With G₀W₀@HSE06 with spin-orbit coupling, we obtain for Na2HgSn in Cmcm (start: HSE06) a margin of the class by G0W0 of 0.44 eV, an inversion energy by G0W0 (negative if inverted) of -0.44 eV and a lasting inversion energy by G0W0 of -0.44 eV. Calculations on Ta2Te5 in P21/m with r²SCAN+rVV10 yield a density of 8.56 g/cm³, an energy above competing phases of 18 meV/atom, a cohesive energy of 4.53 eV/atom and a states at Fermi level of 0.16 per eV per atom. Calculations on Mg4CoFe10O20 in C2/c with r²SCAN+U yield a volume of 10.5 Å³/atom. Calculations on C5H5N3S3 in C2/c with G₀W₀@r²SCAN, before the exciton yield a computed band gap by G0W0, before the exciton of 4.25 eV. With r²SCAN, we obtain for Sr3InRuO6 in No. 167 a density of 6.18 g/cm³, an energy above competing phases of 31 meV/atom and a cohesive energy of 5.18 eV/atom. With derived from the RPA on the spins' coupling (on r²SCAN+U's orbitals), we obtain for AgMn2AlTe4 in No. 115 a lead of the best antiparallel order over parallel spins by the RPA of 275 meV per magnetic atom. Calculations on BeMo2CN2 in No. 160 with r²SCAN yield an energy of formation of -0.63 eV/atom. Calculations on MnCo7Ga3Al3 in No. 146 with r²SCAN yield a shear modulus of 90 GPa and a Young's modulus of 229 GPa. Calculations on Ca5NiPd2N2 in No. 123 with r²SCAN yield a computed band gap of 0.00 eV. Calculations on FeVO3 in R3c with r²SCAN+U yield a largest altermagnetic splitting of 0.16 eV, a mean altermagnetic splitting of 0.045 eV and a lead of the best altermagnetic order over the best other of 21.5 meV per magnetic atom. Calculations on Ca3MoO6 in No. 148 with r²SCAN yield a density of 3.76 g/cm³, an energy above competing phases of -4 meV/atom and a cohesive energy of 5.83 eV/atom. Calculations on Co2Pd14S7 in No. 42 with PBEsol yield a largest atomic moment of 1.55 μB, a magnetisation of 0.15 T, a size of the spin polarisation at Fermi level of 54 % and a lead of parallel spins over the best other order of 6 meV per magnetic atom. With r²SCAN, we obtain for BaFe2GeSe6 in No. 23 a largest atomic moment of 3.44 μB, a magnetisation of 0.00 T and a lead of parallel spins over the best other order of -474 meV per magnetic atom. Calculations on FePd2 in No. 62 with r²SCAN yield a volume of 14.3 Å³/atom. Calculations on iron tetrafluoride (FeF4) in No. 109 with HSE06 yield a volume of 12.8 Å³/atom. Calculations on Cu4In2GaAlS8 in No. 81 with r²SCAN yield an energy of formation of -0.74 eV/atom. Calculations on Cu3ZrO5 in No. 2 with r²SCAN yield a largest atomic moment of 0.60 μB, a magnetisation of 0.00 T and a lead of parallel spins over the best other order of -53 meV per magnetic atom. Calculations on arsenolite (As4O6) in Fd-3m with HSE06+D3 yield a computed least direct gap of 5.49 eV and a density of 4.06 g/cm³. As measured, it has a band gap of 4.0 eV (senarmontite type) and a density of 3.86 g/cm³ (cubic). Calculations on YTi4N6 in No. 63 with r²SCAN yield a net moment of 0.00 μB/atom. With PBEsol+DMFT at 600 K with U = 6.6 eV and a fixed double counting, we obtain for NbMn6Al6Si8 in No. 139 (u: 6.6, double counting: fixed, bands: pbesol, kelvin: 600) a magnetic ions' share of the states at the poorer edge of the gap by DMFT, taken as 0 if there is no gap or a wide band sets it of 0.00 %. With r²SCAN+rVV10, we obtain for YRhGe in Pnma a density of 7.91 g/cm³, an energy above competing phases of -33 meV/atom, a cohesive energy of 5.80 eV/atom and a states at Fermi level of 0.39 per eV per atom. With HSE06, we obtain for LaGaHf2O6 in No. 26 a computed band gap of 3.68 eV. Calculations on ScMn3Si in No. 129 with r²SCAN yield a computed band gap of 0.00 eV. Calculations on YCu3Sb3 in No. 129 with r²SCAN+rVV10 yield a density of 7.19 g/cm³, an energy above competing phases of 236 meV/atom, a cohesive energy of 3.76 eV/atom and a states at Fermi level of 0.37 per eV per atom.